DFT results

crystal & symmetry & functional & electronic DOS in a window of about ±0.4 eV centered on the Fermi energy [states/eV per atom] \\
\hline
HfTi4N5 & R-3m & r²SCAN & 0.387 \\